Simulation summary

Within transition-state theory on HSE06-D3(BJ)//r²SCAN+rVV10, the reaction SiCl4(g) → SiCl3* + Cl* (dissociative adsorption) at two neighbouring atoms of a step's edge (bare Si and bare Si) on Si(001)-(2×1) with SB steps lacking rebonded edge atoms and H passivation away from the reaction site (4.73 nm² supercell) (remark: r2SCAN+rVV10 missed its lab check on barriers; a spin crossing wasn't calculated) is found to have a log10(k/s⁻¹) from the adsorbed state at 800 °C of 8.6 and a log10(k/s⁻¹) from the adsorbed state at 1000 °C of 9.2.
The etch step (*NH)(*O)2SiF + HF(g) + H2O(g) → (*NH)(*O)SiF2 + *OH + H2O(g) (HF breaking the Si-O back bond, with H2O as the proton's relay; NH in place of one of the site's O neighbours) on hydroxylated α-cristobalite SiO$_{2}$(101) (4.9 OH/nm², single silanols) (cell area 1.63 nm²) was studied in transition-state theory on RPBE//r²SCAN+rVV10 (remark: r2SCAN+rVV10 missed its lab check on barriers; the products lie above the transition state), where its log10(k/s⁻¹) for barrier crossing from the adsorbed state at 25 °C equals -13.5, its log10(k/s⁻¹) for barrier crossing from the adsorbed state at 250 °C equals -2.8 and its log10(k/s⁻¹) for barrier crossing from the adsorbed state at 600 °C equals 2.9.